formula & system & theory & remark & result \\
\hline
AlH$_{3}$Br* + ScBr$_{2}$* → AlH$_{2}$Br* + ScHBr$_{2}$* on Al$_{3}$Sc(111) (Al/Sc termination) & - & harmonic transition-state theory on RPBE//rev-vdW-DF2 & a lower minimum lies just before the saddle; further bonds break past the saddle & 200 °C forward rate constant per site at unit coverages, log10(k/s⁻¹) 12.5; 300 °C forward rate constant per site at unit coverages, log10(k/s⁻¹) 12.6; 400 °C forward rate constant per site at unit coverages, log10(k/s⁻¹) 12.7 \\
ALD surface step MoO$_{2}$Cl$_{2}$* + Si* → MoO$_{2}$Cl* + SiCl* on Mo(110) with 16.9 nm⁻² of preadsorbed Si & in-plane cell area 1.12 nm² & harmonic transition-state theory on optB88-vdW//rev-vdW-DF2 & the same calculation in rev-vdW-DF2 missed its lab check on clean surfaces' barriers; the surface itself rearranges; the layer rearranges into a higher form than its reference, and a lower one may exist; a ligand has nearly left the adsorbed molecule & 200 °C forward rate constant per site at unit coverages, log10(k/s⁻¹) 3.5; 300 °C forward rate constant per site at unit coverages, log10(k/s⁻¹) 5.0; 400 °C forward rate constant per site at unit coverages, log10(k/s⁻¹) 6.1 \\
reaction Ti(CH3)2Cp2* → Ti(CH3)Cp2* + CH3* on Si-terminated C54-TiSi2(111) & - & harmonic transition-state theory on r²SCAN+rVV10//rev-vdW-DF2 & the same calculation in rev-vdW-DF2 missed its lab check on barriers; the barrier may be too low, as DFT didn't follow the whole path & log10 of the forward rate constant in s⁻¹ at 200 °C 11.5; log10 of the forward rate constant in s⁻¹ at 300 °C 11.7; log10 of the forward rate constant in s⁻¹ at 400 °C 11.8; log10(k$_{rev}$/s⁻¹) at 300 °C, per site at unit coverages 4.7; log10 of the reactive uptake coefficient per gas-surface collision at T = 300 °C -0.2 \\
reaction TiCl* → Ti* + Cl* on Si-terminated TiSi(210) (axes b < c < a) & - & harmonic transition-state theory on rev-vdW-DF2 & this method missed its lab check on barriers; the saddle has no imaginary mode on a rigid slab & log10 of the forward rate constant in s⁻¹ at 200 °C 2.1; log10 of the forward rate constant in s⁻¹ at 300 °C 4.1; log10 of the forward rate constant in s⁻¹ at 400 °C 5.6 \\